DFT results

We ran PBEsol on ZrW2 (Fd-3m) (r2SCAN structure) and found that its G/A (ballistic) across (001) is 0.500 ×10¹⁵ S/m², its G/A (ballistic) across (110) is 0.508 ×10¹⁵ S/m² and its G/A (ballistic) across (111) is 0.502 ×10¹⁵ S/m².
When a Ga atom (neighbours O at 1.76, 1.77 and 1.80 Å; nearest metal Ga at 2.94 Å; 2.39 Å from the defect) at an O vacancy (charge +2; the missing O was bonded to 1 In, 1 Ga and 2 Zn; nearest metals Ga at 2.4 Å, In at 2.5 Å, Zn at 2.5 Å, Zn at 2.8 Å and Ga at 3.2 Å) in amorphous InGaZnO4 of low density (5.53 g/cm³) is calculated with r2SCAN ΔSCF (remark: not checked against measurements; a learned potential made the glass; without the cell's charged background, about 0.2 eV higher per unit of positive charge), the ΔBE(Ga 2p) relative to the Ga mean in the defect-free film is 0.99 eV.